[r2SCAN+D3(BJ)] TaMoWReSe8 in Pmm2: density of states N(E) averaged over approximately EF ± 0.4 eV = 0.394 states/eV per atom
[HSE06] CoNi6Ga intermetallic in P4/mmm: magnetic moment per atom = 0.7 μB per atom
[SevenNet-0 (machine-learned potential)] PdNi3GeSi3 in R3: lowest q = 0 optical phonon frequency ν_opt (minus sign if imaginary) = 80.52 1/cm
[MACE-MPA-0 (machine-learned potential)] yttrium manganese nickel phosphide YMnNiP2 in I-4m2: bulk elastic modulus = 117 GPa
[LDA] Cd5STe4 in Imm2: calculated band gap Eg = 0.4 eV
[r2SCAN] zirconium zinc nitride Zr3ZnN2 in P63/mmc: mean atomic volume = 15 Å³/atom
[PBEsol] LaYScAlO6 in R3, +1.6% biaxial strain in the (0001) plane: ΔE vs. the undeformed cell = 6.939 meV atom⁻¹, average in-plane normal stress (+ tensile, − compressive) = 6.160 GPa
[PBEsol] Hg2STe in Pmc21, on the lattice of Cd2STe: polycrystalline shear modulus in the Voigt-Reuss-Hill approximation = 12.30 GPa, E_VRH = 34.30 GPa, Hill-averaged Poisson ratio = 0.394, polycrystalline longitudinal sound velocity = 2.973 km/s, vt (polycrystal) = 1.242 km/s, Debye temperature from elastic constants = 135.8 K
[LDA+SOC] L12 TiCo3 in Pm-3m, -1.5% biaxial strain in the (110) plane: magnetic moment per atom = 0.1 μB per atom
[LDA] C22H12S4 in P-1: electron band mass = 3.48 m_0
[LDA] AsP3 in R3m, -2.25% biaxial strain in the (0001) plane: R(589 nm) = 34.99 %, n at 589 nm = 3.828, extinction coefficient k at 589 nm = 0.492, n at 193 nm = 1.889, extinction coefficient k at 193 nm = 2.282
[PBEsol] Hf2NbVO8F2 in Cm, at 2 GPa: mean atomic volume = 14 Å³/atom
[r2SCAN] indium tin antimonide InSnSb in P63mc: lattice constant a = 4.294 Å, unit-cell parameter c = 11.18 Å, volumetric mass density = 6.607 g/cm3, mean nearest-neighbour distance = 3.042 Å
[HSE06] Sr4PdAg3 intermetallic in R-3m: bulk elastic modulus = 28 GPa
[HSE06] Nb2Au in C2/m: E_f = -0.1 eV/atom
[r2SCAN] Ti2PtAl3 intermetallic in P63/mmc: lattice constant a = 5.180 Å, unit-cell parameter c = 8.103 Å, volumetric mass density = 6.556 g/cm3, mean nearest-neighbour distance = 2.675 Å
[r2SCAN] HfZrAg4 in Immm: density of states N(E) averaged over approximately EF ± 0.2 eV = 0.625 states/eV per atom
[PET-OMAD-S (machine-learned potential)] ZrRhAl5 intermetallic in P4/mmm: mean atomic volume = 17 Å³/atom
[PET-MAD-S 1.6 (machine-learned potential)] CsRb3P2Br10 in Pmm2, on the lattice of CsRb3P2Cl10: bulk elastic modulus = 28 GPa
[HSE06] ErNiAs in F-43m: magnetic moment per atom = 1.0 μB per atom
[r2SCAN] NaCl-type gallium monotelluride, +0.75% uniaxial strain along [001]: calculated band gap Eg = 0.0 eV [experiment: unstrained GaTe (layered, C2/m): band gap 1.8 eV (0 K)]
[PBEsol] Pd9Ni2Au intermetallic in P4/mmm, at 12 GPa: lattice constant a = 3.779 Å, unit-cell parameter c = 11.28 Å, volumetric mass density = 13.12 g/cm3, mean nearest-neighbour distance = 2.632 Å, min. Pd–1NN distance = 2.622 Å, longest Pd–neighbour distance in the first coordination sphere = 2.747 Å
[optB86b-vdW] Zr2TiCo3Cu6 intermetallic in Fmmm, +1.6% biaxial strain in the (001) plane: calculated band gap Eg = 0.0 eV
[PBEsol] Cd4Zn4Se7Te in P3m1: mean atomic volume = 26 Å³/atom